Calculated properties

Fe2Co5Ni2Si (space group P4/mmm), (110) surface, 6.9 Å film; GGA-PBEsol; density of states within about 0.2 eV of the Fermi level: 1.099 states/eV per atom; spin polarisation near the Fermi level: -62.74 %; largest spin moment on one atom: 2.854 μB
(10-10) Al3Ga2IrSc3 surface (space group P-62m), 11.5 Å slab; HSE; work function: 3.6 eV
Cu3Pt (space group Pm-3m), vanadium on the platinum site, 1/8 substitution; DFT-LDA; density of states within about 0.4 eV of the Fermi level: 0.494 states/eV per atom; spin polarisation near the Fermi level: 14.06 %; largest spin moment on one atom: 1.861 μB
Ti5Co6Ni (space group Immm), (001) surface, 17.8 Å film; GGA-PBEsol; work function: 4.5 eV